Simulation summary

Compound	System	Functional	Remark	Result
amorphous MoO₃, OH coverage 4.1 nm⁻² (native MoOx model)	reaction O-H* + Hf(NMe2)4 → O-Hf(NMe2)3* + HNMe2 (Hf(NMe2)4 = tetrakis(dimethylamido)hafnium) at a full inhibitor layer of acetic acid (bound by AcOH + OH* → C2H3O2* + H2O; 4.1 per nm²), less one molecule per cell,, at a gas pressure of 10 Pa, in a 1.46 nm² simulation cell	transition-state theory on optB88-vdW//r²SCAN+rVV10	not checked against measurements; a structure isn't fully relaxed; from a constrained structure, not a true saddle; its electronic state is in doubt; one patch of a glass that a learned potential made; the reference layer relaxed to a lower form; the true top may be higher; with estimated vibrations	common logarithm of the net per-site reaction rate in s⁻¹ at 150 °C, competition from other reactions ignored 4.1; common logarithm of the net per-site reaction rate in s⁻¹ at 250 °C, competition from other reactions ignored 4.1; common logarithm of the net per-site reaction rate in s⁻¹ at 350 °C, competition from other reactions ignored 4.0
the gas-phase reaction Zr(OMe)4(NH3) → Zr(OMe)4 + NH3	-	a collision-limit estimate on r²SCAN-D4//PBE0-D3(BJ)	not checked against measurements	upper-bound log10 k(p→∞) at 200 °C, with k in s⁻¹ 10.4; upper-bound log10 k(p→∞) at 300 °C, with k in s⁻¹ 11.3; upper-bound log10 k(p→∞) at 400 °C, with k in s⁻¹ 12.0
(101) face of alpha-cristobalite (SiO₂) bearing 4.9 chlorine atoms per square nanometer	surface Si atom (bonded to 3 O, and to O of the adsorbate; 2.4 Å below the adsorbate-free surface's top heavy atom) beside reacted atomic O (turned into ClO (with Cl from the slab, on Si)), adsorbed at an areal density of 0.61/nm²	PBEsol ΔSCF on r²SCAN+rVV10 geometries	its lab check passed, but had no case like this; other products may be lower	EB(Si 2p3/2) (adsorbate-free surface E_vac = 0, calibrated to one experimental line) 108.81 eV; XPS chemical shift of Si 2p3/2 from the substrate component 0.04 eV
bare molybdenum(110)	reaction [C5H14NSi]* + SiH2(NEt2)2 → NEt2* + [C5H14NSi]SiH2(NEt2)* (SiH2(NEt2)2 = bis(diethylamino)silane) at a full inhibitor layer of (dimethylamino)trimethylsilane (bound by SiMe3(NMe2) → SiC5H14N* + ½ H2; 2.0 per nm²), at a gas pressure of 10 Pa, in a 1.54 nm² simulation cell	transition-state theory on r²SCAN+rVV10	not checked against measurements; from a constrained structure, not a true saddle; the final products' energy is unknown; with estimated vibrations	common logarithm of the net per-site reaction rate in s⁻¹ at 150 °C, competition from other reactions ignored -35.9; common logarithm of the net per-site reaction rate in s⁻¹ at 250 °C, competition from other reactions ignored -29.7; common logarithm of the net per-site reaction rate in s⁻¹ at 350 °C, competition from other reactions ignored -25.4
SiOH(ads) → OH(ads) + Si(ads) on the Ru(101̄1) surface	-	rev-vdW-DF2	-	length of the breaking O-Si bond in the transition state 2.15 Å; imaginary frequency of the transition state (magnitude, rigid slab) 186 cm⁻¹; net Bader charge on the adsorbate in the activated complex 0.05 e; ZPE(TS) − ZPE(reactant state) -0.02 eV
Ag at the Σ19 (331)[1-10] symmetric tilt grain boundary in fcc Cu	substituting for Cu 3.3 Å from the boundary plane, one solute atom per 1.11 nm²	DFT (r2SCAN)	this method missed its lab check	segregation energy ΔE_seg from a bulk Cu substitutional site (negative if bound) -0.09 eV
the gas-phase reaction Te(CF3)Cl → TeCl + CF3	-	ωB97M-V//PBE0-D3(BJ)	spin-orbit coupling is treated only roughly	bond strength as the dissociation enthalpy at T = 298 K 201.7 kJ mol⁻¹; Gibbs free energy change of the reaction at 298 K and 1 bar 155 kJ mol⁻¹; Gibbs free energy change of the reaction at 500 K and 1 bar 122 kJ mol⁻¹; Gibbs free energy change of the reaction at 700 K and 1 bar 90 kJ mol⁻¹
post-reaction complex for the gas-phase ligand metathesis Nb(CH₃O)₅ + Al(CH₃)₃ → Nb(CH₃O)₄(CH₃) + Al(CH₃O)(CH₃)₂	S = 0	PW6B95-D3(BJ)//ωB97X-D3(BJ)	not checked against measurements	enthalpy relative to the separated reactants at 298 K -182.1 kJ mol⁻¹